Simulation summary

Ta2CoCu in I4/mmm / PET-OMat-S (machine-learned potential) / E_f 0.0 eV/atom